{"formula": "monoclinic Fe4ZnGa(010) surface", "sg": "No. 12", "case": "4.0 Å slab", "xc": "optB88-vdW", "workfunction [eV]": 4.51}
{"formula": "rhombohedral PtAu3(11-20) surface", "sg": "No. 166", "case": "4.3 Å slab", "xc": "DFT-PBEsol", "workfunction [eV]": 5.18}
{"formula": "CaRuCuSi2", "case": "slab model of the (100) surface, around 8 angstroms thick, outermost calcium swapped out for lanthanum", "xc": "DFT (r2SCAN)", "workfunction [eV]": 3.65}
{"formula": "HfPt2", "case": "(101) film, about 13 Å thick ({301} on the underlying tetragonal axes), with Cu for the outermost Pt", "xc": "hybrid DFT (HSE06)", "workfunction [eV]": 4.14}
{"formula": "monoclinic BaSrRhO3(100) surface", "sg": "No. 12", "case": "13.0 Å slab", "xc": "DFT (r2SCAN)", "workfunction [eV]": 2.19}
{"formula": "tetragonal Sc4TiSb5(001) surface", "sg": "No. 139", "case": "14.4 Å slab", "xc": "vdW-DF2", "workfunction [eV]": 4.41}
{"formula": "tetragonal HfZrBi(110) surface", "sg": "No. 107", "case": "10.6 Å slab", "xc": "TM", "workfunction [eV]": 3.80}
{"formula": "Ta2Nb", "case": "slab model of the (10-10) surface, around 12 Å thick, {211} surface in the parent cubic setting, substitutional Zr on the outermost Ta sites", "xc": "DFT-PBEsol", "workfunction [eV]": 3.31}
{"formula": "Ca2Ir2In", "case": "(100) film, about 10 Å thick (on the ordered crystal's own axes)", "xc": "hybrid DFT (HSE06)", "workfunction [eV]": 2.91}
{"formula": "rhombohedral Y2SnC(11-20) surface", "sg": "No. 166", "case": "3.6 Å slab", "xc": "DFT (LDA)", "workfunction [eV]": 2.92}
{"formula": "tetragonal Nb3Ni2(110) surface", "sg": "No. 139", "case": "4.5 Å slab", "xc": "hybrid DFT (HSE06)", "workfunction [eV]": 4.39}
{"formula": "tetragonal Mg2RhAu(110) surface", "sg": "No. 123", "case": "6.9 Å slab", "xc": "DFT-PBEsol", "workfunction [eV]": 4.31}
{"formula": "tetragonal PtNi3(100) surface", "sg": "No. 139", "case": "3.6 Å slab", "xc": "PBEsol+SOC", "workfunction [eV]": 5.30}
{"formula": "D019 WIr3(10-10) surface", "sg": "No. 194", "case": "9.5 Å slab", "xc": "hybrid DFT (HSE06)", "workfunction [eV]": 5.13}
{"formula": "Zr8NO2", "sg": "P-3m1", "case": "(10-10) surface, 17.5 Å film", "xc": "hybrid DFT (HSE06)", "workfunction [eV]": 3.15}
{"formula": "Mg4Sn3", "sg": "Immm", "case": "(110) surface, 7.9 Å film", "xc": "DFT (r2SCAN)", "workfunction [eV]": 3.82}